Calculated properties

Q: What does DFT (r2SCAN) give for Mn₃Ni (space group I4/mmm, #139)?
A: The net magnetization is 1.02 μB per atom.

Task: estimate the r2SCAN+U result for MnFe₆In₄TiO₁₈ (space group P2₁2₁2, #18).
Answer: net magnetization 0.00 μB per atom